crystal & symmetry & theory & remark & bulk modulus B [GPa] \\
\hline
Ni$_{3}$CuAl$_{3}$ & R3m & EAM (force field) & doubtful: it relaxed to a cell whose proportions differ from the given one's by over 8% & 68 \\
Y$_{4}$BSeS$_{2}$ & Cmmm & r²SCAN & - & 88 \\
TaMoC2 & P2 & r²SCAN & - & 331 \\
Ir$_{4}$Pt$_{2}$Al$_{3}$Co$_{3}$ & I4/mmm & r²SCAN & doubtful: it relaxed to a cell whose proportions differ from the given one's by over 8% & 234 \\
Cd5HgS5Se & Pm & Stillinger-Weber (force field) & - & 60 \\
ZnCd3SSeTe2 & Pm & SevenNet-l3i5 (machine-learned potential) & - & 43 \\
Ca$_{3}$SnPb$_{2}$Hg$_{3}$O$_{6}$Cl$_{6}$ & Cm & MACE-MPA-0 (machine-learned potential) & - & 39 \\
Hf$_{2}$TiNbN$_{4}$ & R3m & MACE-MPA-0 (machine-learned potential) & - & 279 \\
Co$_{2}$PtNi & I4/mmm & GGA-PBEsol & - & 243 \\
SrCa$_{3}$Rh$_{2}$Ag$_{2}$N$_{2}$ & Fmmm & HSE & - & 74 \\
ordered CoAl$_{0.5}$Ga$_{1.5}$ & Pn$\bar{3}$m & PET-OMat-S (machine-learned potential) & - & 113 \\
Sc$_{3}$Ir$_{2}$NiSn$_{3}$ & P$\bar{6}$2m & HSE & - & 140 \\